Computed values

DFT-HSE06 run on (N_O + F) near the a-SiO₂/a-InGaZnO₄ interface (model 2), 6.4 Å deep in a-InGaZnO₄, measured from interface 1 (remark: one site in one model; a metastable level; includes a wider rearrangement of the stack; this method missed its lab check) finished: +2/+1 trap level above the valence band edge of amorphous InGaZnO₄ = 1.18 eV
HISS run on near-interfacial O_i defect in an a-Al₂O₃/a-InGaZnO₄ stack, z = 1.5 Å into a-InGaZnO₄ (z = 0 at interface 1), nearest bonded atoms 1 O at q = +2, 1 Al and 1 Ga at q = -2 (remark: one site in one model; one charge is only metastable; the glass itself may hold the carrier; includes a wider rearrangement of the stack; the defect moves or rebonds away from this site; not converged with the cell's size; its depth differs with its charge; the same calculation in HSE06 missed its lab check) finished: -1/-2 trap level above the valence band edge of amorphous InGaZnO₄ = -0.09 eV